Calculated properties

Q: What does HSE06 give for (V_O + N) near the interface of amorphous SiO₂ with overlying monoclinic HfO₂(001) (1.5 Å from interface 1 in m-HfO₂) (remark: one site in one model)?
A: The M_tot (spin) for charge state 0 is 1 Bohr magnetons, the length of the shortest bond formed by the N atom, with Hf, charge state 0 is 2.122 Å, the q_IAO(N), charge state 0 is -0.70 e and the largest local magnetic moment by Hirshfeld analysis, on N, charge state 0 is 0.76 Bohr magnetons.

Q: What does optB86b-vdW on r2SCAN geometries give for the K(Pt) defect in platinum dialuminide (PtAl₂) [Fm3̄m] (remark: not checked against measurements)?
A: The dissolution energy of K with elemental bulk K and Pt as reference states is 5.51 eV.

Q: What does DD-RSH-CAM give for F on Se's site in MgZn3Se4 [P-43m] (an ordered alloy)?
A: The nearest-neighbour F–Mg distance, charge state +1 is 1.86 Å, the fluorine displacement from the lattice site in the +1 charge state is 0.72 Å, the nearest-neighbour F–Mg distance, charge state -1 is 1.83 Å and the fluorine displacement from the lattice site in the -1 charge state is 1.29 Å.

Q: What does RPBE ΔSCF on r2SCAN+rVV10 geometries give for an N atom (in C6H18N3Sn; bonded to 2 C and Sn, and to Si of the surface; N-C 1.49 Å, N-Sn 2.30 Å, N-surface Si 1.89 Å) of reacted Sn(NMe2)4 (split into C6H18N3Sn (on Ni and Si) and C2H6N (on Si)) on NiSi(010) (clean surface, Pnma indexing, b = shortest axis) (adsorbate coverage of 0.44 per nm²) (remark: its lab check passed, but had no case like this; the thin slab distorts; the surface is metastable, as it has a lower form; other products may be lower)?
A: The N 1s BE (vs. E_F, one-point calibration to experiment) is 399.42 eV.

Task: estimate the ωB97M-V//ωB97X-D3(BJ) result for the gas-phase protolysis Pt(CH3)(cod)F + HF → Pt(cod)F2 + CH4 (cod: 1,5-cyclooctadiene) (remark: this method missed its lab check on transition metals' reaction enthalpies).
Answer: enthalpy of reaction at 298 K -23.9 kJ mol⁻¹, reaction Gibbs energy Δ_rG at 100 °C and 1 bar -19.0 kJ mol⁻¹, reaction Gibbs energy Δ_rG at 200 °C and 1 bar -17.6 kJ mol⁻¹, reaction Gibbs energy Δ_rG at 300 °C and 1 bar -16.1 kJ mol⁻¹ and reaction Gibbs energy Δ_rG at 400 °C and 1 bar -14.4 kJ mol⁻¹

Q: What does PBEsol (partly with r2SCAN force constants) + T-matrix and Boltzmann transport give for the Cr(Zn) defect in wurtzite zinc monoxide (defect charge +1, spin moment 3 μ_B, concentration 1·10²⁰ cm⁻³, neglecting scattering by free electrons and holes) (remark: the same calculation in r2SCAN missed its lab check on dopants that give free carriers; the defect's scattering is probably a little low; leaves out scattering by the defect's spin or reorientation; the force constants are rough; sensitive to a small gap between the defect's levels)?
A: The average phonon-defect scattering rate at 1.5 THz is 18 ns⁻¹, the average phonon-defect scattering rate at 2 THz is 56 ns⁻¹, the average phonon-defect scattering rate at 3 THz is 57 ns⁻¹ and the average phonon-defect scattering rate at 4 THz is 46 ns⁻¹.

Task: estimate the optB86b-vdW on r2SCAN geometries result for Ge interstitial migration in iridium monosilicide (IrSi) [Pnma] (lattice parameters b < a < c) (remark: not checked against measurements; a lower, disordered structure isn't counted).
Answer: activation energy for migration in the [010] direction 0.96 eV, E_m in the (100) plane 1.46 eV, activation energy for migration in three dimensions 1.61 eV, highest saddle-point energy along the Ge diffusion path relative to bulk Ge 3.29 eV, true interstitial energy above the ground-state configuration on a host lattice site 0.62 eV and activation energy for migration as a true interstitial, with no stop on a host atom's site 1.05 eV

Task: estimate the r2SCAN result for an In atom (with a share of the trapped electrons; neighbours O at 2.17 and 2.18 Å; nearest metal In at 3.08 Å; 2.49 Å from the defect) at an O vacancy holding one H (charge -1; as H on metal; the missing O was bonded to 2 In and 1 Ga; nearest metals Ga at 1.6 Å, In at 2.4 Å, In at 2.5 Å, Ga at 3.2 Å and Ga at 3.4 Å) in non-crystalline In-Ga oxide of metal composition In:Ga = 1:2 (remark: a learned potential made the glass; metals trap two of the electrons, and in HSE06 such forms are almost never as stable as charge +1; includes a lasting rearrangement of the glass).
Answer: gain ΔN_s in sphere-integrated s-state occupation, referenced to the same atom in the defect-free system 0.40

Q: What does r2SCAN give for an O atom (bonded to 3 Ga and 1 Zn; to 2 Ga and 2 Zn without the defect; 2.42 Å from the defect) at an O vacancy holding one H (charge +1; as H on metal; the missing O was bonded to 3 Ga; nearest metals Ga at 1.8 Å, Ga at 1.9 Å, Ga at 2.8 Å, Ga at 3.5 Å and Ga at 3.7 Å) in amorphous Ga-Zn oxide (Ga:Zn = 2:1) (remark: not checked against measurements; a learned potential made the glass; includes a lasting rearrangement of the glass; without the cell's charged background, about 0.2 eV higher per unit of positive charge; with the core hole its sign may differ)?
A: The O 1s binding energy shift in the initial-state approximation, relative to the O mean in the pristine film is 0.10 eV and the ΔE_B(O 1s, initial state) with respect to the same site in the defect-free cell is 0.15 eV.

Task: estimate the HSE06 ΔSCF on r2SCAN+rVV10 geometries result for a surface Hf atom (bonded to 3 O and 4 F, and to O of the adsorbate; 2.7 Å below the adsorbate-free surface's top heavy atom) beside intact adsorbed N2O on non-crystalline HfO₂ carrying 6.7 fluorine atoms per nm² of surface (adsorbate coverage of 0.84 per nm²) (remark: its lab check passed, but had no case like this; one small patch, and a learned potential made the glass; the surface is metastable, as it has a lower form; less sure for a transition metal in a compound).
Answer: Hf 4f7/2 core-level shift with respect to the substrate line 0.97 eV

Q: What does transition-state theory with Eckart tunneling on ωB97M-V//ωB97X-D3(BJ) give for the gas-phase protolysis WH2Cp2 + HBr → WHCp2Br + H2 (remark: this method missed its lab check on rates)?
A: The log10 of the bimolecular rate constant in cm³/(molecule·s) at 100 °C (high-pressure limit) is -26.3, the log10 of the bimolecular rate constant in cm³/(molecule·s) at 200 °C (high-pressure limit) is -23.5, the log10 of the bimolecular rate constant in cm³/(molecule·s) at 300 °C (high-pressure limit) is -21.6 and the log10 of the bimolecular rate constant in cm³/(molecule·s) at 400 °C (high-pressure limit) is -20.2.

Task: estimate the transition-state theory on rev-vdW-DF2//r2SCAN+rVV10 result for the reaction N-Ta(NH2)(NMe2)3* + NH3 → N-Ta(NH2)2(NMe2)2* + HNMe2 (co-reactant's ligand exchange; following N-H* + Ta(NMe2)5 → N-Ta(NMe2)4* + HNMe2 and then N-Ta(NMe2)4* + NH3 → N-Ta(NH2)(NMe2)3* + HNMe2; the grafted Ta is bonded to one NH of the surface) on β-Si₃N₄(0001) (NH₂: 6.0/nm², NH: 6.0/nm²) (A_cell = 1.50 nm²) (remark: r2SCAN+rVV10 missed its lab check on barriers).
Answer: log10 k for the surface reaction of the adsorbed reactant (k in s⁻¹, 300 °C) 7.1 and log10 k for the surface reaction of the adsorbed reactant (k in s⁻¹, 400 °C) 8.0

Task: estimate the PBEsol ΔSCF on HSE06 geometries result for an In atom (bonded to 5 O at 1.99 to 2.39 Å; 4.2 Å from the defect's centre; 1.2 Å into the amorphous InGaZnO4 from the interface) at N on O's site with added H (charge +6; 0.2 Å into the amorphous InGaZnO4 from the interface) in a stack of amorphous SiO2 on amorphous InGaZnO4 (model 2) (remark: atoms' shifts narrowly missed their lab check; one small model of the interface; includes a wider rearrangement of the stack; an unsure alignment; a final state kept from drawing electrons into an empty level).
Answer: In 3d chemical shift relative to the same atom in the absence of the defect 1.19 eV, initial-state part of the defect-induced In 3d BE shift (same atom, with vs. without the defect) 1.26 eV and contribution of final-state screening to the indium 3d XPS shift compared with the same atom without the defect -0.07 eV

Q: What does rev-vdW-DF2 give for subsurface interstitial B under the stepped Ru(10-15) surface (1.0 B atoms/nm², most stable site up to 2.15 Å deep) (remark: this method missed its lab check on pure metals)?
A: The E_abs(B) vs. BH₃(g) − 3/2 H₂(g) (exothermic if < 0) is -0.89 eV and the E_rel with respect to B_ads is 0.97 eV.

Q: What does r2SCAN+rVV10 give for Cl-terminated Ge(100)-(2×1) (one Cl on each dimer atom) after adsorption of 0.8 O per nm² (1.28 nm² slab cell) (remark: a rebuilt layer, which a real surface needn't reach; from a provisional projection)?
A: The mean ICOHP of the intact Ge–Ge back bonds before modification, for surface Ge bonded to 1 O of the added atoms is -5.19 eV and the mean ICOHP of the intact Ge–Ge back bonds after modification, for surface Ge bonded to 1 added O is -5.29 eV.

Q: What does rev-vdW-DF2 give for the reaction Ru(C2H4)Cl(CO)3* → RuCl(CO)3* + C2H4* on Al/Ru-terminated RuAl(110) (remark: this method puts whole depositions too far uphill; a ligand is bound by another atom than usual)?
A: The reaction energy E_rxn, non-interacting separate adsorbates is -0.31 eV.